Within hybrid DFT (HSE06), the point defect As_O in alpha-Al2O3 (most stable geometry for each charge state) (remark: not checked against measurements) is found to have a relaxation volume (charge -1, Fermi level at the valence band top) of 22.7 Å³, a relaxation volume (charge -1, Fermi level at the conduction band bottom) of 14.5 Å³, a slope of the formation energy with tensile biaxial strain in the (001) plane (charge -1, Fermi level at the valence band top) of -679 meV/%, a slope of the formation energy with tensile strain under uniaxial stress along [100] (charge -1, Fermi level at the valence band top, minimum over orientations) of -245 meV/% and a slope of the formation energy with tensile strain under uniaxial stress along [100] (charge -1, Fermi level at the valence band top, maximum over orientations) of -225 meV/%. Within DFT (r2SCAN), the point defect Cu_i in monoclinic HfO2 (at the lowest point of the migration energy curve) (remark: a rival form or path lies close; not checked against measurements) is found to have a relaxation volume (charge +2, Fermi level at the valence band top) of 6.7 Å³ and a relaxation volume (charge +2, Fermi level at the conduction band bottom) of 8.5 Å³. The Al_Si-Al_Si associate in Si (most stable geometry for each charge state) was studied in DFT (r2SCAN), where its relaxation volume (charge -1, Fermi level at the valence band top) equals 11.1 Å³, its relaxation volume (charge -1, Fermi level at the conduction band bottom) equals 13.9 Å³, its slope of the formation energy with tensile biaxial strain in the (001) plane (charge -1, Fermi level at the valence band top) equals -85 meV/%, its slope of the formation energy with tensile strain under uniaxial stress along [110] (charge -1, Fermi level at the valence band top, minimum over orientations) equals -65 meV/% and its slope of the formation energy with tensile strain under uniaxial stress along [110] (charge -1, Fermi level at the valence band top, maximum over orientations) equals -14 meV/%. Within RPBE, Mo on Ti's site in rock-salt TiN (Fm-3m) (remark: not checked against measurements) is found to have a relaxation volume of 0.9 Å³, a slope of the formation energy with tensile biaxial strain in the (001) plane of -24 meV/% and a slope of the formation energy with tensile strain under uniaxial stress along [100] of -10 meV/%. A vacancy of Hf next to interstitial H in HfSiO4 (I41/amd) (in its lowest form at each charge) was studied in DFT (r2SCAN) (remark: not checked against measurements), where its relaxation volume (charge -3, Fermi level at the valence band top) equals 8.9 Å³, its relaxation volume (charge -3, Fermi level at the conduction band bottom) equals -3.0 Å³, its slope of the formation energy with tensile biaxial strain in the (001) plane (charge -3, Fermi level at the valence band top) equals -92 meV/%, its slope of the formation energy with tensile strain under uniaxial stress along [100] (charge -3, Fermi level at the valence band top, minimum over orientations) equals -50 meV/% and its slope of the formation energy with tensile strain under uniaxial stress along [100] (charge -3, Fermi level at the valence band top, maximum over orientations) equals -37 meV/%. Within DD-r²SCAN, the point defect W_C in diamond (C) (most stable geometry for each charge state) is found to have a relaxation volume (charge 0) of 15.2 Å³, a slope of the formation energy with tensile biaxial strain in the (001) plane (charge 0) of -795 meV/% and a slope of the formation energy with tensile strain under uniaxial stress along [110] (charge 0) of -393 meV/%. O on C's site next to interstitial H in 4H-SiC (P63mc) (in its lowest form at each charge) was studied in hybrid DFT (HSE06) (remark: not checked against measurements), where its relaxation volume (charge +1, Fermi level at the valence band top) equals 3.4 Å³, its relaxation volume (charge +1, Fermi level at the conduction band bottom) equals 3.8 Å³, its slope of the formation energy with tensile biaxial strain in the (001) plane (charge +1, Fermi level at the valence band top) equals -146 meV/%, its slope of the formation energy with tensile strain under uniaxial stress along [100] (charge +1, Fermi level at the valence band top, minimum over orientations) equals -156 meV/% and its slope of the formation energy with tensile strain under uniaxial stress along [100] (charge +1, Fermi level at the valence band top, maximum over orientations) equals 12 meV/%. The point defect As_i in GaAs (most stable geometry for each charge state) was studied in DD-r²SCAN, where its relaxation volume (charge +1, Fermi level at the valence band top) equals 30.6 Å³, its relaxation volume (charge +1, Fermi level at the conduction band bottom) equals 48.9 Å³, its slope of the formation energy with tensile biaxial strain in the (001) plane (charge +1, Fermi level at the valence band top, minimum over orientations) equals -236 meV/%, its slope of the formation energy with tensile biaxial strain in the (001) plane (charge +1, Fermi level at the valence band top, maximum over orientations) equals -21 meV/%, its slope of the formation energy with tensile strain under uniaxial stress along [110] (charge +1, Fermi level at the valence band top, minimum over orientations) equals -124 meV/% and its slope of the formation energy with tensile strain under uniaxial stress along [110] (charge +1, Fermi level at the valence band top, maximum over orientations) equals -4 meV/%. C on N's site next to a vacancy of N in wurtzite AlN (P63mc) (in the lowest form on its migration path) was studied in DFT (r2SCAN) (remark: a rival form or path lies close; not checked against measurements), where its relaxation volume (charge 0) equals 2.8 Å³. Interstitial Au in alpha-quartz SiO2 (P3221) (in the lowest form on its migration path) was studied in DFT (r2SCAN) (remark: a rival form or path lies close; not checked against measurements), where its relaxation volume (charge +1, Fermi level at the valence band top) equals 19.8 Å³ and its relaxation volume (charge +1, Fermi level at the conduction band bottom) equals 34.7 Å³. The point defect Nb_Au in Au was studied in DFT (PBEsol) (remark: this method missed its lab check), where its relaxation volume equals 0.7 Å³, its slope of the formation energy with tensile biaxial strain in the (111) plane equals -5 meV/% and its slope of the formation energy with tensile strain under uniaxial stress along [100] equals -1 meV/%. The point defect Ti_Ge in Ge (most stable geometry for each charge state) was studied in DD-r²SCAN, where its relaxation volume (charge 0) equals 7.6 Å³, its slope of the formation energy with tensile biaxial strain in the (001) plane (charge 0) equals -46 meV/% and its slope of the formation energy with tensile strain under uniaxial stress along [110] (charge 0) equals -22 meV/%. The point defect Sc_Ni in MnP-type NiSi was studied in RPBE (remark: not checked against measurements), where its relaxation volume equals 14.4 Å³, its slope of the formation energy with tensile biaxial strain in the (001) plane equals -114 meV/% and its slope of the formation energy with tensile strain under uniaxial stress along [100] equals -35 meV/%. The P_Si-V_N associate in β-Si3N4 (most stable geometry for each charge state) was studied in DD-r²SCAN (remark: not checked against measurements), where its relaxation volume (charge -3, Fermi level at the valence band top) equals 9.0 Å³ and its relaxation volume (charge -3, Fermi level at the conduction band bottom) equals 2.2 Å³. Within DD-r²SCAN, the point defect In_i in InGaZnO4 (P2/m) (ordered cations, ground-state configuration in each charge state) (remark: not checked against measurements) is found to have a relaxation volume (charge +3, Fermi level at the valence band top) of 30.1 Å³, a relaxation volume (charge +3, Fermi level at the conduction band bottom) of 41.2 Å³, a slope of the formation energy with tensile biaxial strain in the (001) plane (charge +3, Fermi level at the valence band top) of 212 meV/% and a slope of the formation energy with tensile strain under uniaxial stress along [100] (charge +3, Fermi level at the valence band top) of 3 meV/%. Within DFT (r2SCAN), the point defect Ga_Ni in NiAl (Pm-3m) is found to have a relaxation volume (216-site supercell) of 6.5 Å³, a distance from the defect atom to the nearest Al atom of 2.58 Å and a Bader charge of the Ga defect atom of -1.24 e.